Calculations on CaLa2ThN4(100) surface in I4/mmm, no. 139 (film 12.8 angstroms in thickness) with HSE06 yield a calculated Eg (direct) of 1.675 eV.

With HSE12s, we obtain for BeCdSe2(010) surface in Pmc21, no. 26 (film 13.9 angstroms in thickness) a calculated Eg (direct) of 2.719 eV.

Calculations on an atomically thin sheet of Sb2Se3 in P21/c, no. 14 (layer number N = 1) with HSE06+D3(BJ) yield a calculated Eg (direct) of 2.083 eV. In the lab, bulk Sb2Se3 (phase not stated) shows a smallest direct gap of 1.17 eV (polycrystal, stoichiometric).

Calculations on Ag2GeSTe2 in Cmc21, no. 36 with HSE12s yield a calculated Eg (direct) of 1.034 eV.